formula, space group, system, theory, remark, result
MoNiCu2, "P4mm, no. 99", "zinc substituting for nickel, 1/8 substitution", DFT (PBEsol), -, electronic density of states near the Fermi level (within about 0.4 eV) 0.621 states/eV per atom
Sr3Au2, "R-3, no. 148", "indium substituting for gold, 1/12 substitution", DFT (r2SCAN), -, unit cell dimension a 9.712 angstrom; lattice parameter c 18.56 angstrom; average nearest-neighbor distance at the 9-coordinate dopant site 3.384 angstrom; relative variation of the volume per atom 1.562 %
HfZrSiGeO8, "I-4m2, no. 119", -, SevenNet-0 (machine-learned potential), -, bulk modulus B 198 GPa
Rb6Tl3As2P, "C2, no. 5", -, vdW-DF3-opt1, doubtful: the gap is so narrow that the bands may be inverted, electron band mass 0.40 mₑ
BaAg2IrF8, "P2/m, no. 10", "neutral lithium interstitial, simulation box of 36 atoms", DFT (PBEsol), -, electronic density of states near the Fermi level (within about 0.4 eV) 0.437 states/eV per atom; spin polarization near the Fermi level -31.26 %; total magnetic moment per cell 1.997 Bohr magnetons; highest spin moment of any atom 0.388 Bohr magnetons
Sn2Te2Se, -, "sulfur substituting for selenium in a sheet, 1/7 substitution", DFT (r2SCAN), -, energy of substitution 0.1 eV
KTlI2, "R-3m, no. 166", "lead substituting for thallium, 1/7 substitution", DFT (PBEsol), "doubtful: the moment doesn't fit the electron count, so bands are partly filled on this k-mesh", total magnetic moment per cell 0.507 Bohr magnetons; highest spin moment of any atom 0.190 Bohr magnetons
MgHf4S8, C2/m, "N substituting for S (site 2 of 3), 1 in 16", r2SCAN+SOC, -, electronic density of states near the Fermi level (within about 0.4 eV) 0.307 states/eV per atom
MgCdI4, "P2/m, no. 10", "sheet, 1L", TASK, -, ionisation energy 6.8 eV
SrHOBr, "C2/m, no. 12", "(0 1 0) surface, 10.6 Å thick film", DFT (PBEsol), -, ionisation energy 5.8 eV
Co2WSi2, "I4/mmm, no. 139", "titanium substituting for tungsten, 1/5 substitution", DFT (r2SCAN), "doubtful: the average over energy may be far from the value at the Fermi level itself, and can even change the other way", electronic density of states near the Fermi level (within about 0.4 eV) 0.539 states/eV per atom
Rb3NaRu2O8, P-3m1, -, hybrid DFT (HSE06), -, computed largest gap near E_F 2.440 eV; computed gap between the highest occupied and lowest unoccupied levels 2.440 eV; highest spin moment of any atom 0.934 Bohr magnetons
La3Ga3Al, P-1, "neutral Ga vacancy (next to 2 Ga), 28-atom cell, from the pure elements", r2SCAN+D4+SOC, doubtful: it includes the strain energy of another functional's geometry, E_f 2.4 eV
SrCaCr2O8, "I-4m2, no. 119", -, DFT (PBEsol), -, ΔE_f -2.4 eV/atom
V6Cr5Al, "C2/m, no. 12", -, DFT (r2SCAN), -, unit cell dimension a 7.144 angstrom; unit-cell edge length b 12.44 angstrom; lattice parameter c 4.104 angstrom
YCd2BiO6, "R3, no. 146", "tungsten substituting for bismuth, 1/4 substitution", LAK, doubtful: it includes the strain energy of another functional's geometry, energy of substitution -5.0 eV
MgZn2Al2, "I4/mmm, no. 139", -, DFT-LDA, -, electronic density of states near the Fermi level (within about 0.4 eV) 0.319 states/eV per atom
ZrVSnSe6, "Cm, no. 8", "sheet, 1L", DFT-LDA, doubtful, spin polarization near the Fermi level 50.88 %
LiBa3Ru2O9, "P-3m1, no. 164", "neutral barium vacancy (site 1 of 2), simulation box of 30 atoms", r2SCAN+rVV10, -, electronic density of states near the Fermi level (within about 0.4 eV) 0.569 states/eV per atom
In2BiO5, "C2/c, no. 15", "(1 0 0) surface, 10.3 Å thick film", BEEF-vdW, doubtful: the cell's symmetry or starting geometry may have kept it from a lower structure, workfunction 5.9 eV
Rh2Ni2AsP, P4mm, "neutral Rh-on-As antisite, 24-atom cell", DFT (PBEsol), -, mean radial displacement of the defect's first coordination shell (positive outward) 0.065 angstrom; maximum host-atom displacement 0.103 angstrom
V2PtSi2, "P4/mbm, no. 127", "(1 0 0) surface, 12.4 Å thick film", DFT (r2SCAN), doubtful, γ_surf 2.0 J/m2
SrCuRhSb2, P4/nmm, "(100) surface, 4.5 Å film", v2-sregTM, -, electronic density of states near the Fermi level (within about 0.2 eV) 0.471 states/eV per atom
NiZnGa, "Pmmm, no. 47", -, hybrid DFT (HSE06), -, electronic density of states near the Fermi level (within about 0.4 eV) 0.287 states/eV per atom
Si6C5Ge, "Pm, no. 6", "phosphorus substituting for carbon (site 5 of 5), x_P = 20%", DFT-LDA, -, electronic density of states near the Fermi level (within about 0.4 eV) 0.139 states/eV per atom
RhPt2, "I4_1/amd, no. 141", "(0 0 1) surface, 11.6 Å thick film", DFT (PBEsol), -, workfunction 5.5 eV
HfRu3C, R-3m, -, PBEsol+DMFT, -, long-time d-shell moment in the paramagnet (maximum over sites) 0.078 Bohr magnetons; largest instantaneous d-electron local moment 1.522 Bohr magnetons; mass enhancement factor 1.177
VW3Cr4, "P4/mmm, no. 123", "titanium substituting for vanadium, 1/4 substitution", DFT (PBEsol), -, electronic density of states near the Fermi level (within about 0.4 eV) 0.595 states/eV per atom
Ca2Au4Ga3Sn, "C222, no. 21", "zinc substituting for gold (site 3 of 3), 1/12 substitution", SevenNet-l3i5 (machine-learned potential), -, energy of substitution 0.5 eV
CdO, "P6_3/mmc, no. 194", "(0001) surface, 7.1 Å thick film", DFT (PBEsol), -, ionisation energy 5.4 eV
Ni8Al, "I4/mmm, no. 139", "(0 0 1) surface, 3.5 Å thick film", hybrid DFT (HSE06), "doubtful: the cells may be in different spin or electronic states, so their differences needn't come from the stated change", electronic density of states near the Fermi level (within about 0.2 eV) 0.222 states/eV per atom; spin polarization near the Fermi level -9.65 %; highest spin moment of any atom 0.973 Bohr magnetons
Co3PdNi2, P4/mmm, "(110) surface, 5.3 Å film", DFT (PBEsol), -, workfunction 4.9 eV